## TbAgPb [P63mc], (10-12) surface
r²SCAN results
adsorption energy of H2O by r2SCAN: -1.07 eV
adsorption energy of NH3 by r2SCAN: -1.27 eV
adsorption energy of H2O less that of NH3 by r2SCAN: 0.195 eV